Calculated properties

Calculations on Nb2TiB2 (P4/mbm, no. 127) with PBE yield a formation energy from the elements of -0.68 eV/atom.

Calculations on Zn2In(BO3)Br2 (R3) with HSE06 yield a computed electronic band gap of 3.78 eV.

Calculations on ZrOI2 (Immm, no. 71) with r2SCAN+rVV10 yield a cell volume per atom of 29.6 Å³/atom.

With HSE06, we obtain for PbIF (Pnma, no. 62) a computed smallest direct gap of 3.79 eV.

With r2SCAN+rVV10, we obtain for BiLi2 (Cmcm, no. 63) a total magnetic moment per atom of 0.00 μB per atom.

Calculations on Pb6CdTeO10 (C2221) with r2SCAN yield a formation energy from the elements of -1.27 eV/atom.

Calculations on Hg2TeS (I-42d) (temperature: 300, doping: 20) with a constant relaxation time in r2SCAN with spin-orbit coupling yield a thermopower at 300 K for hole doping of 10²⁰ cm⁻³ within the constant scattering time approximation of 115 μV K⁻¹.

Calculations on MnGe3Te4 (P3m1, no. 156) with r2SCAN+rVV10, averaged at 300 K yield a ⟨mh*⟩ of 0.06 m_e.

Calculations on VTaAg2O6 (R3, no. 146) with DD-r2SCANH with spin-orbit coupling yield a DD-r²SCANH Eg(min. direct) − Eg(fundamental) of 0.15 eV.

Calculations on TiNaCsO3 (Cmcm, no. 63) with r2SCAN yield an ε(0) of 10.7.

With r2SCAN, of the electrons alone, we obtain for Cu2MgSiS4 (Pmn21) a n of 2.455 and a birefringence of 0.081.

With r2SCAN, we obtain for Ta3Be2CuN3 (P3m1, no. 156) a theoretical density of 11.79 g cm⁻³, a formation energy with respect to competing phases of 294 meV per atom, an E_coh per atom of 6.24 eV/atom and a Fermi-level density of states of 0.32 per eV per atom.

With r2SCAN+rVV10, we obtain for BeCaSiO4 (I-4, no. 82) a formation energy with respect to competing phases of 32 meV per atom.

With r2SCAN+rVV10, we obtain for Lu2MgRh (Fm-3m) a theoretical density of 9.52 g cm⁻³, a formation energy with respect to competing phases of 116 meV per atom, an E_coh per atom of 4.64 eV/atom and a Fermi-level density of states of 0.64 per eV per atom.

With r2SCAN, we obtain for InYbLi2 (Fm-3m, no. 225) (remark: the magnetic order is undecided) a total magnetic moment per atom of 0.00 μB per atom.

Calculations on IrPd2Te6 (P-31m, no. 162) with r2SCAN+rVV10 yield a total magnetic moment per atom of 0.00 μB per atom.